Computed values

- Mg7Ga3 in C2/m: DFT (r2SCAN) CIELAB lightness 91, CIE 1976 a* coordinate -1, CIE b* -1, C* (CIELAB color) 1
- YRhSi in Pnma: DFT (r2SCAN) CIELAB lightness 73, CIE 1976 a* coordinate -3, CIE b* 2, C* (CIELAB color) 3